compound  symmetry  system  functional  result
Ca₂Pd₂Bi  Immm  (001) slab  r2SCAN meta-GGA  surface energy 0.80 J/m²
Sn₂SiTe₆  C2/c  -  derived from AMSET without the carriers' screening of phonons (r²SCAN's bands fitted to HSE06's, with spin-orbit coupling), and from the phonons' Boltzmann equation (r²SCAN+rVV10)  peak figure of merit with holes at 600 K for the lattice scaled from 300 K 0.528
Sr2Au3Bi  P21/m  -  DFT (PBEsol)  formation energy -0.68 eV per atom
Mg2GaSbO6  R3  -  r2SCAN meta-GGA  computed least direct gap 4.21 eV